Calculated properties

1. bare W(110) versus amorphous Si3N4 with surface densities of 4.3 nm⁻² NH2 and 4.3 nm⁻² NH, initial uptake of HfCl4 with no inhibitor, precursor at 10 Pa: transition-state theory on rev-vdW-DF2//r2SCAN+rVV10 (no better than guessing on published processes) (remark: this method missed its lab check on sticking probabilities; first steps on ideal surfaces, not a film's selectivity; one patch of a glass that a learned potential made; the slab has a lower form; this approach missed its lab check on selectivity; uptake on Si3N4 may be too high; uptake on W(110) may be too high) base-10 logarithm of the uptake rate on W(110) relative to Si3N4 at 150 °C 0.0, base-10 logarithm of the uptake rate on W(110) relative to Si3N4 at 250 °C 0.0, base-10 logarithm of the uptake rate on W(110) relative to Si3N4 at 350 °C 0.0